Calculated properties

According to optB88-vdW//rev-vdW-DF2, the reaction Co(CH2CHCH2)(CO)3* → Co(CO)3* + CH2CHCH2* on Si-terminated CoSi2(111) precovered with 5.4 CH3 per nm² (slab cell with a surface area of 1.49 nm²) (remark: the same calculation in rev-vdW-DF2 missed its lab check on clean surfaces' barriers; the surface itself rearranges; the barrier may be far too high, as the path may not begin at the reactant's lowest pose; a lower path may have been missed) has a forward activation barrier from the adsorbed reactant of 1.95 eV.